Calculated properties

Compound	Symmetry	System	Method	Remark	Result
Ru2RhNiAl4	R-3m	neutral antisite Ru on the Rh sublattice (RuRh), 32-atom cell	DFT-PBE	doubtful: the average over energy may be far from the value at the Fermi level itself, and can even change the other way	average DOS within approximately ±0.4 eV of the Fermi level 0.251 states/eV per atom
Ni3S4	I41/amd	Ni-site Cu (CuNi) (4-fold site), 1 in 12	DFT (LDA)	-	average DOS within approximately ±0.4 eV of the Fermi level 0.627 states/eV per atom
rock-salt ScS	Fm-3m	S-site Br (BrS), 1 in 16	vdW-DF-cx	-	average DOS within approximately ±0.4 eV of the Fermi level 0.559 states/eV per atom
Hf2TaNbC4	C2/m	Hf-site Y (YHf) (site 3 of 3), 25% Y	r²SCAN+D3(BJ)+SOC	-	average DOS within approximately ±0.4 eV of the Fermi level 0.260 states/eV per atom
Hf3CN2	P2/m	N-site H (HN) (site 1 of 3), 1 in 8	DFT-PBE	-	average DOS within approximately ±0.4 eV of the Fermi level 0.247 states/eV per atom
NbWS2Se2	-	2D sheet	DFT-PBE	doubtful	average DOS within approximately ±0.4 eV of the Fermi level 0.471 states/eV per atom
Au2ZnSnTe4	I-42m	Sn-site In (InSn), 1 in 4	DFT-PBEsol	-	average DOS within approximately ±0.4 eV of the Fermi level 0.262 states/eV per atom
MoN	P63/mmc	-	DFT-PBE	doubtful: the k-mesh, or the interpolation on it, may be too coarse	average DOS within approximately ±0.4 eV of the Fermi level 0.425 states/eV per atom
GeSi5C5Sn	P3m1	-	GFN1-xTB (tight binding)	-	average DOS within approximately ±0.4 eV of the Fermi level 0.075 states/eV per atom
Co2Pd	P-6m2	Pd-site Au (AuPd), 12.5% Au	DFT-PBEsol	-	average DOS within approximately ±0.4 eV of the Fermi level 1.050 states/eV per atom; electron spin polarization in an energy window around EF -67.82 %; total spin magnetic moment of the cell 29.98 Bohr magnetons; maximum local spin moment 1.878 Bohr magnetons
HfTaN2	P-6m2	N-site C (CN), 1 in 18	DFT (LDA)	-	average DOS within approximately ±0.4 eV of the Fermi level 0.332 states/eV per atom
Ti2CN	R-3m	neutral N vacancy (VN), 32-atom cell	r²SCAN+rVV10	-	average DOS within approximately ±0.4 eV of the Fermi level 0.320 states/eV per atom
Mo6C5	C2/m	P substituting for C (site 2 of 3), 1 in 15	r²SCAN+SOC	-	average DOS within approximately ±0.4 eV of the Fermi level 0.564 states/eV per atom
HfTi4N5	I4/m	Hf-site Zr (ZrHf), 25% Zr	DFT-PBEsol	-	average DOS within approximately ±0.4 eV of the Fermi level 0.416 states/eV per atom
PtTe	R-3m	-	DFT-PBE	-	average DOS within approximately ±0.4 eV of the Fermi level 0.450 states/eV per atom
Zr6C5N	P-3m1	neutral Zr vacancy (VZr) (site 1 of 3), 36-atom cell	LAK	-	average DOS within approximately ±0.4 eV of the Fermi level 0.175 states/eV per atom